Computed values

Q: What does r2SCAN give for Nb3Sb2Te5 (space group P42/mnm, tetragonal) (elements: metals)?
A: The minimum site-exchange energy of two unlike atoms is 0.00 eV.

Q: What does r2SCAN give for dicobalt nitride (space group Pnnm, orthorhombic)?
A: The total magnetic moment per atom is 0.0 μB per atom.

Task: estimate the r2SCAN result for Ca2Pt4Al3 (space group Cmce).
Answer: formation energy from the elements -1.1 eV per atom

Task: estimate the HSE06 result for Sb2TeS2 (space group R3m, rhombohedral).
Answer: theoretical Eg^dir 0.90 eV and theoretical band gap with SOC 0.58 eV

Task: estimate the RPA, on RPBE's structures result for the (001) surface of MnFePd6 (space group P4/mmm).
Answer: RPA adsorption energy of H -0.45 eV

Q: What does r²SCANh give for tetragonal thallium indium ditelluride (space group I4/mcm, tetragonal)?
A: The theoretical Eg^dir is 1.46 eV, the theoretical band gap with SOC is 1.21 eV, the density is 7.01 g/cm3 and the energy above the convex hull of competing phases is -75 meV/atom.
Experiment gives TlInTe2 (I4/mcm) a band gap of 0.86 eV (indirect).

Task: estimate the r²SCAN+D4 result for the (111) surface of Th (space group Fm-3m).
Answer: work function φ 3.5 eV
In experiments on Th (Fm-3m), the work function is 3.36 eV.

Task: estimate the DD-RSH-CAM result for potassium tetrasilicate (space group P-1, triclinic).
Answer: theoretical band gap 9.5 eV